Computed values

When an As vacancy near the interface of Al2O3 on As-terminated GaAs(001) (6.5 Å into the GaAs from interface 1, the upper As-terminated (001) face of GaAs against Al2O3, at a site bonded to 4 Ga) is calculated with HISS (remark: one site in one model; shallow levels aren't counted; the defect moves or rebonds away from this site), the stable charge with the Fermi level at the VBM of GaAs is 3 e and the stable charge with the Fermi level at the CBM of GaAs is -3 e.